First-principles data

With PBEsol, we obtain for a (11$\bar{2}$0) slab of SrAuBi (P$\bar{6}$m2) (11.9 Å film) (remark: doubtful) an electron work function of 3.4 eV.
Calculations on a neutral Zn antisite on the Sn site (Zn$_\text{Sn}$) in Nb$_4$ZnSnC$_2$ (P$\bar{6}$m2) (32-atom cell, from the pure elements) with r2SCAN+D3(BJ)-ATM (remark: doubtful) yield a formation enthalpy of -0.3 eV.